When ordered LiIn<sub>0.5</sub>Al<sub>0.5</sub> [F-43m, No. 216] (wavelength: 250, thickness: 10) is calculated with PBE, the smallest principal value of ħω_p is 3.10 eV, the energy of the lowest plasmon mode is 11.66 eV, the CIE 1976 lightness (L*) is 85 and the spectral bandwidth of optical hyperbolicity is 0.00 eV.
We ran r2SCAN on BaLaCd<sub>2</sub>Ge<sub>2</sub> [P-3m1, No. 164] and found that its formation energy from the elements is -0.61 eV atom⁻¹.
We ran PBE on AcAuHg [P-6m2, No. 187] and found that its D<sub>calc</sub> is 12.40 g cm⁻³, its formation energy with respect to competing phases is -7 meV/atom, its cohesive energy is 2.98 eV atom⁻¹ and its D(E<sub>F</sub>) is 0.58 per eV per atom.
We ran r2SCAN, from the optical spectrum on Lu5SbTe4 [R-3m] and found that its conduction-electron plasma energy is 5.18 eV.
When KCd<sub>2</sub>As<sub>2</sub> [I4/mmm, No. 139] is calculated with PBEsol, the formation energy from the elements is -0.25 eV atom⁻¹.
We ran an optimally tuned hybrid with spin-orbit coupling on Cu2BeGeS4 [I-42m] and found that its calculated band-gap energy is 1.71 eV.
When TbS [Fm-3m, No. 225] is calculated with r2SCAN, the bulk modulus B<sub>0</sub> is 104 GPa.
When SrZn<sub>4</sub>Al [Cmmm, No. 65] is calculated with PBEsol, the mean atomic volume is 18.1 Å³/atom.
We ran HSE06 on Li<sub>2</sub>CdSiTe<sub>4</sub> [P-42m, No. 111] and found that its mean atomic volume is 30.8 Å³/atom.
When K<sub>2</sub>CuTaSe<sub>4</sub> [Fddd, No. 70] is calculated with r2SCAN+rVV10, the D<sub>calc</sub> is 4.66 g cm⁻³, the formation energy with respect to competing phases is -9 meV/atom and the cohesive energy is 4.23 eV atom⁻¹.
We ran r2SCAN on Sc<sub>3</sub>AlBr<sub>3</sub> [Pm-3m, No. 221] and found that its electrical resistivity of a square nanowire 8 nm wide at 300 K (r2SCAN) is 74.8 uOhm cm.
We ran r2SCAN on BaMg2N2 [P-3m1] and found that its m<sub>e</sub>* is 0.55 m₀.